Simulation summary

With GGA-PBEsol, we obtain for cubic GdLaPd$_{4}$ (No. 216) a density of 10.61 g/cm3, a mean nearest-neighbour distance of 2.864 Å, a lattice parameter a of 7.675 Å and a mean bond length between the Pd site and its 6 nearest neighbours of 2.713 Å.

With LDA, we obtain for orthorhombic TaVS$_{5}$ (No. 25) (at 6 GPa) a longest V–neighbour distance in the first coordination sphere of 2.472 Å and a relative volume change of -5.333 %.

Calculations on trigonal Ge$_{2}$Si (No. 156) (-1% strain applied along the [11$\bar{2}$0] axis) with r²SCAN yield a calculated band gap E$_{g}$ of 0.29 eV.

Calculations on Zn2Cd3Sn3O8 (P4mm) with optB88-vdW yield a calculated band gap E$_{g}$ of 0.00 eV.

With GGA-PBE, we obtain for Cs3KRb2Cl3Br3 (Cmm2) (+1.2% biaxial strain in the (010) plane) an effective mass of electrons of 0.35 mₑ.

With r²SCAN, we obtain for cubic HfN (No. 216) (at 5 GPa) (remark: doubtful: it includes the strain energy of another functional's geometry) an enthalpy relative to the P63/mmc phase of 335.6 meV per atom.

Calculations on tetragonal Ba$_{4}$Zr$_{3}$SnO$_{12}$ (No. 123) with MACE-MPA-0 (machine-learned potential) yield a K$_{0}$ of 144 GPa.

With GGA-PBE, we obtain for hexagonal ordered Mg$_{0.625}$Hg$_{0.375}$ (No. 193) (sheared by +3% between the [1$\bar{1}$00] and [11$\bar{2}$0] axes) a shear stress τ of 0.754 GPa.

Calculations on tetragonal Mg$_{6}$Zn$_{2}$CN (No. 123) with PET-OMat-S (machine-learned potential) yield a ΔE$_{f}$ of -0.10 eV per atom.

Calculations on trigonal Pd$_{2}$AuIn$_{2}$ (No. 156) with r²SCAN yield a calculated band gap E$_{g}$ of 0.00 eV.

With GGA-PBEsol, we obtain for orthorhombic Fe$_{9}$PtSn$_{2}$ (No. 65) (+2.4% strain applied along the [100] axis) a DOS near E$_{F}$ (about ±0.4 eV) of 0.886 states/eV per atom, a spin polarization near E$_{F}$ of -36.20 %, a maximum spin magnetic moment on a single atom of 2.384 Bohr magnetons, an E(ε) − E(0) of 2.937 meV per atom and a uniaxial stress (tension positive) of 2.730 GPa.

Calculations on orthorhombic MgAl$_{2}$O$_{4}$ (No. 74) with MACE-MPA-0 (machine-learned potential) yield an E − E(R3m) of -2.37 meV per atom.